DFT results

At the r2SCAN level, Sr (Im-3m) shows a VRH Poisson's ratio of 0.356. Experimentally, Sr (fcc, Fm-3m) has a Poisson's ratio of 0.28 (polycrystal).